DFT results

formula  symmetry  case  functional  remark  result
TaSnS3Se  Pm  -  rev-vdW-DF2  -  near-Fermi-level density of states (DOS, window half-width ≈ 0.4 eV) 0.310 states/eV per atom
Hf₅Si₃  P6₃/mcm, #193  point defect Nb_Hf (15-fold site), with 10% niobium  DFT-PBE  -  near-Fermi-level density of states (DOS, window half-width ≈ 0.4 eV) 0.569 states/eV per atom
rutile-type IrO₂  -  point defect F_O, substituted fraction x = 1/16  DFT-PBE  doubtful: the average over energy may be far from the value at the Fermi level itself, and can even change the other way  near-Fermi-level density of states (DOS, window half-width ≈ 0.4 eV) 0.486 states/eV per atom
Hg₂STe  R3m, #160  point defect Li_Hg (next to 3 S and 1 Te), substituted fraction x = 1/14  DFT (LDA)  -  near-Fermi-level density of states (DOS, window half-width ≈ 0.4 eV) 0.148 states/eV per atom
LaPtInSi₂  Pmm2, #25  -  DFT-PBE  -  near-Fermi-level density of states (DOS, window half-width ≈ 0.4 eV) 0.343 states/eV per atom
NbSi2C3  P3m1  -  RPBE  -  near-Fermi-level density of states (DOS, window half-width ≈ 0.4 eV) 0.364 states/eV per atom
eta2-AlCu  -  neutral point defect V_Al (next to 3 Al and 8 Cu), 30-atom supercell  DFT-PBEsol  -  near-Fermi-level density of states (DOS, window half-width ≈ 0.4 eV) 0.242 states/eV per atom
W₂Mo  I4/mmm, #139  point defect Ta_W, substituted fraction x = 1/18  DFT-PBEsol  -  near-Fermi-level density of states (DOS, window half-width ≈ 0.4 eV) 0.539 states/eV per atom
Mg₁₄AgSb  P-6m2, #187  neutral point defect Mgᵢ, 32-atom supercell  DFT (LDA)  -  near-Fermi-level density of states (DOS, window half-width ≈ 0.4 eV) 0.346 states/eV per atom
Ti₂HfCN₂  Imm2, #44  point defect Mo_Ti (site 2 of 2), substituted fraction x = 1/10  DFT-PBEsol  -  near-Fermi-level density of states (DOS, window half-width ≈ 0.4 eV) 0.334 states/eV per atom
Heusler TiAlRu₂  -  point defect Nb_Al, with 25% niobium  DFT-PBEsol  doubtful  near-Fermi-level density of states (DOS, window half-width ≈ 0.4 eV) 0.415 states/eV per atom
Chevrel-phase BaMo₆S₈  -  point defect Bi_Mo, with 8.33% bismuth  DFT-PBEsol  -  near-Fermi-level density of states (DOS, window half-width ≈ 0.4 eV) 0.395 states/eV per atom
NbW₃Se₈  Pmm2, #25  neutral point defect Nb_W (site 1 of 3), 24-atom supercell  DFT-PBEsol  -  near-Fermi-level density of states (DOS, window half-width ≈ 0.4 eV) 0.353 states/eV per atom
hcp Ru  -  -  DFT-PBE  -  near-Fermi-level density of states (DOS, window half-width ≈ 0.4 eV) 0.848 states/eV per atom
LaAuAl₃  I4mm, #107  point defect Pd_Au, substituted fraction x = 1/5  DFT-PBE  -  near-Fermi-level density of states (DOS, window half-width ≈ 0.4 eV) 0.331 states/eV per atom
Au3Li  Pm-3m  Pd substituting for Li, 25% Pd  MS2  -  near-Fermi-level density of states (DOS, window half-width ≈ 0.4 eV) 0.288 states/eV per atom
Ga₆SbBi₅  Pmm2, #25  neutral point defect V_Ga (site 2 of 4), 24-atom supercell  DFT-PBEsol  -  near-Fermi-level density of states (DOS, window half-width ≈ 0.4 eV) 0.359 states/eV per atom
TiNbAl₆  Cmmm, #65  neutral point defect V_Al (site 2 of 3), 48-atom supercell  DFT-PBE  -  near-Fermi-level density of states (DOS, window half-width ≈ 0.4 eV) 0.423 states/eV per atom
CoNiAs₂  Pmma, #51  -  LAK  -  near-Fermi-level density of states (DOS, window half-width ≈ 0.4 eV) 0.545 states/eV per atom
Ti₂NbMoSi₈  C222, #21  -  DFT-PBEsol  -  near-Fermi-level density of states (DOS, window half-width ≈ 0.4 eV) 0.348 states/eV per atom
Ta3NbC4  Pm-3m  neutral Ta vacancy, 32-atom cell  DFT-PBE  doubtful: the k-mesh, or the interpolation on it, may be too coarse  near-Fermi-level density of states (DOS, window half-width ≈ 0.4 eV) 0.323 states/eV per atom
SnGeSe₄  P-3m1, #164  neutral point defect Ge_Sn, 36-atom supercell  DFT (LDA)  -  near-Fermi-level density of states (DOS, window half-width ≈ 0.4 eV) 0.284 states/eV per atom
TiNiCd  P-62m, #189  point defect Au_Ni (next to 3 Cd, 2 Ni and 6 Ti), with 16.7% gold  DFT (LDA)  -  near-Fermi-level density of states (DOS, window half-width ≈ 0.4 eV) 0.881 states/eV per atom
IrPdSi₂ (100)  Pmn2₁, #31  5.2 Å thick  DFT (r2SCAN)  -  near-Fermi-level density of states (DOS, window half-width ≈ 0.4 eV) 0.349 states/eV per atom
simple cubic Ge  -  neutral point defect Nᵢ, 32-atom supercell  RPBE  -  near-Fermi-level density of states (DOS, window half-width ≈ 0.4 eV) 0.492 states/eV per atom
pseudobrookite-type Ti₃O₅  -  -  DFT-PBE  -  near-Fermi-level density of states (DOS, window half-width ≈ 0.4 eV) 0.619 states/eV per atom
FeB-type TiSi  Pnma, #62  point defect Bi_Si, with 25% bismuth  DFT-PBE  -  near-Fermi-level density of states (DOS, window half-width ≈ 0.4 eV) 0.533 states/eV per atom
Be₂Li  Fd-3m, #227  neutral point defect Li_Be, 48-atom supercell  DFT-PBE  -  near-Fermi-level density of states (DOS, window half-width ≈ 0.4 eV) 0.266 states/eV per atom
Ni3S4  Fd-3m  -  SCAN  -  near-Fermi-level density of states (DOS, window half-width ≈ 0.4 eV) 0.533 states/eV per atom
bcc Nb  -  -  DFT (r2SCAN)  -  near-Fermi-level density of states (DOS, window half-width ≈ 0.4 eV) 1.395 states/eV per atom
PbSiGeC  I2₁2₁2₁, #24  -  DFT-PBEsol  -  near-Fermi-level density of states (DOS, window half-width ≈ 0.4 eV) 0.112 states/eV per atom; mixing enthalpy with respect to P-4m2 PbSiGe₂ and P-4m2 PbSiC₂ 103.5 meV/atom
ZrTiN2  Cmmm  -  DFT (r2SCAN)  -  near-Fermi-level density of states (DOS, window half-width ≈ 0.4 eV) 0.383 states/eV per atom